Calculated properties

Task: estimate the r2SCAN+rVV10 result for the (110) surface of C20H12Cd3N14S6 in P-1 (ending in S (out of CS) over C (out of CS) and CdCN).
Answer: E − E<sub>VBM</sub> of occupied surface states 0.50 eV and half the trace of the surface stress tensor (tensile positive) 0.1 N/m

Q: What does DFT (r2SCAN) give for a (110)-oriented V<sub>3</sub>B<sub>2</sub> surface in P4/mbm (terminated by V over 2 V)?
A: The work function Φ is 4.85 eV.